{"formula": "MgCdZn₂Te₄(010)", "sg": "Cm, No. 8", "case": "4.5 Å slab", "xc": "DFT (PBE)", "ionization potential [eV]": 5.5}
{"formula": "PAsO₄", "sg": "Pnma, No. 62", "case": "sheet, thickness 1 layer", "xc": "HSE06@PBE", "ionization potential [eV]": 10.1}
{"formula": "cubic SrF2", "sg": "Fm-3m", "case": "(110) surface, 4.1 Å film", "experiment": "SrF2 (Fm-3m): ionisation energy = 10.96 eV (printed as work function, counted from valence band top)", "xc": "DFT (PBEsol)", "ionization potential [eV]": 7.1}
{"formula": "SnGeO₄(001)", "sg": "P-42₁m, No. 113", "case": "12.2 Å slab", "xc": "DFT (PBEsol)", "ionization potential [eV]": 5.9}
{"formula": "Hf₃SeS₄Te", "case": "sheet", "xc": "PBE0@PBE", "ionization potential [eV]": 6.5}
{"formula": "4H-germanium(0001)", "case": "hydrogen-terminated film, 13.2 Å thick", "xc": "HSE06 hybrid DFT", "ionization potential [eV]": 4.7}
{"formula": "GaBNSb(11-20)", "sg": "P3m1, No. 156", "case": "3.4 Å slab", "xc": "vdW-DF-cx", "ionization potential [eV]": 4.7}
{"formula": "β-germanium(IV) nitride(0001)", "case": "6.2 Å slab", "xc": "HSE06@PBE", "ionization potential [eV]": 7.0}
{"formula": "wurtzite aluminum nitride(11-20)", "sg": "P6₃mc, No. 186", "case": "9.3 Å slab", "experiment": "AlN (P63mc): ionisation energy = 9.5 eV (air-exposed epitaxial film, unchanged after sputter and anneal, synchrotron ARUPS)", "xc": "DFT-LDA", "ionization potential [eV]": 6.0}
{"formula": "InAlGaAs₃(110)", "sg": "C222₁, No. 20", "case": "16.5 Å slab", "xc": "r2SCAN meta-GGA", "ionization potential [eV]": 4.9}
{"formula": "BiSbI₅Br", "case": "sheet", "xc": "DFT-LDA", "remark": "doubtful", "ionization potential [eV]": 6.3}
{"formula": "cotunnite-type barium iodide(001)", "case": "5.4 Å slab", "xc": "rSCAN", "ionization potential [eV]": 7.1}
{"formula": "vacancy-ordered double perovskite rubidium hexachlorotellurate(111)", "case": "18.3 Å slab", "xc": "DFT (PBEsol)", "ionization potential [eV]": 6.2}
{"formula": "Si2GeN4", "sg": "P21/m", "case": "(010) surface, 4.4 Å film", "xc": "DFT (PBEsol)", "ionization potential [eV]": 5.8}
{"formula": "TiWO5", "sg": "Pmn21", "case": "(100) surface, 5.7 Å film", "xc": "revPBE", "ionization potential [eV]": 6.8}
{"formula": "Ga₃TeSe₂", "sg": "Cm, No. 8", "case": "sheet, N = 2 layers", "xc": "PBE+D3(BJ)", "ionization potential [eV]": 5.2}
{"formula": "Hg₃SeTe₂(100)", "sg": "I-4m2, No. 119", "case": "6.8 Å slab", "xc": "DFT (PBEsol)", "ionization potential [eV]": 4.9}
{"formula": "In₃Al₂PAs₄(11-20)", "sg": "R3m, No. 160", "case": "8.4 Å slab", "xc": "DFT (PBE)", "ionization potential [eV]": 5.1}
{"formula": "SnBiSbTe₄", "sg": "R3m, No. 160", "case": "sheet, N = 2 layers", "xc": "DFT-LDA", "ionization potential [eV]": 4.9}
{"formula": "In₆Te₃Se₂S", "sg": "Cm, No. 8", "case": "sheet, N = 2 layers", "xc": "PBE+D3(BJ)", "remark": "doubtful", "ionization potential [eV]": 5.1}
{"formula": "Hf₃ZrSe₈", "sg": "P2/m, No. 10", "case": "sheet, thickness 1 layer", "xc": "HSE06@PBE", "ionization potential [eV]": 5.9}
{"formula": "ytterbium monotelluride (YbTe)", "case": "(001) film, ca. 12 Å thick, outermost ytterbium exchanged for lead", "xc": "r2SCAN meta-GGA", "remark": "4f levels left out", "ionization potential [eV]": 4.3}
{"formula": "GaAlP₂(11-20)", "sg": "P3m1, No. 156", "case": "9.7 Å slab", "xc": "revPBE+D3(BJ)", "ionization potential [eV]": 5.6}
{"formula": "GaAl3PAs3", "sg": "R3m", "case": "(11-20) surface, 8.0 Å film", "xc": "DFT (PBE)", "ionization potential [eV]": 5.3}